DFT results

Formula; Symmetry; Method; Result
SnP; P4/mmm, #123; DFT (r2SCAN); "absorption of a small sphere in water (400 to 700 nm) 7.9 μm²/μm³; absorption of a small sphere in water (700 to 1350 nm) 2.8 μm²/μm³"
Y3BC3; P4/mmm, #123; DFT (r2SCAN); "electrons per atom (filled shells, Y 4d) 1.8; electrons per atom (filled shells, B 2p) 2.3; electrons per atom (filled shells, C 2p) 3.4; band centre from the Fermi level (filled shells, C 2p) -2.46 eV"
YRhIn4Ga; P4/mmm, #123; DFT (r2SCAN); "colour CIELAB (L*) 82; colour CIELAB (a*) -1; colour CIELAB (b*) 1; colour CIELAB (C*) 1"
TlAs3O8; P-3, #147; DFT (r2SCAN); "electrons per atom (filled shells, As 4p) 1.2; band centre from the valence band top (filled shells, As 4p) -6.20 eV; electrons per atom (filled shells, O 2p) 4.9; band centre from the valence band top (filled shells, O 2p) -3.19 eV"